Computed values

We ran PBE0-D3(BJ) on gaseous Ta(OH)5 and found that its r_min(Ta–O), centre to ligand is 1.890 Å, its d_max(Ta-O), center to ligand is 1.938 Å, its partial charge on the central Ta from IAO population analysis is 1.93 e and its QTAIM charge on the central Ta is 3.07 e.
We ran r2SCAN meta-GGA on rhombohedral LiTaO3 [R3c, No. 161] (LiNbO3 prototype, [0001] tensile loading, all other stresses zero) (remark: past the first instability in r2SCAN) and found that its shortest Ta–O bond length at peak stress among bonds present in the unstrained crystal is 1.86 Å, its longest Ta-O distance at maximum stress among pairs that are neighbours in the undeformed lattice is 2.37 Å, its shortest Li–O bond length at peak stress among bonds present in the unstrained crystal is 1.98 Å and its longest Li-O distance at maximum stress among pairs that are neighbours in the undeformed lattice is 2.58 Å.
We ran ωB97X-D3(BJ) on gaseous TaO2I⁺ (doublet, cation of: iododioxotantalum) and found that its minimum center–ligand bond length r(Ta–O) is 1.696 Å, its maximum centre-to-ligand Ta–O distance is 1.721 Å, its d(Ta–I) is 2.704 Å, its minimum I-Ta-O angle is 83 deg, its maximum I–Ta–O valence angle is 104 deg and its oxygen–tantalum–oxygen angle is 105 deg.